DFT-PBE predicts that titanium monosilicide(010) in Cmmm, no. 65 (6.2 Å film) has an E_vac − EF of 3.59 eV.
DFT-r2SCAN gives ordered NiGa0.5Al0.5(110) in Fm-3m, no. 225 (6.1 Å film) an E_vac − EF of 4.82 eV.
DFT (LDA) predicts that Sn2Mo(0001) in P6222, no. 180 (9.9 Å film) has an E_vac − EF of 4.61 eV.
DFT-PBE predicts that MoCrCN(11-20) in P3m1, no. 156 (4.2 Å film) (remark: doubtful) has an E_vac − EF of 4.33 eV.
DFT (LDA) predicts that Ir5Ru(010) in C2/m, no. 12 (12.1 Å film) has an E_vac − EF of 5.29 eV.
DFT-PBE gives VSc2N3(10-10) in P-3m1, no. 164 (13.3 Å film) an E_vac − EF of 2.96 eV.
DFT-PBEsol predicts that MnP-type nickel monosilicide(100) (10.3 Å film) has an E_vac − EF of 4.90 eV. In the lab, NiSi (Pnma) shows a work function of 4.82 eV.
DFT-PBE gives the (010) surface of C54 TiGe2 in Fddd (10.7 Å film) an E_vac − EF of 4.54 eV.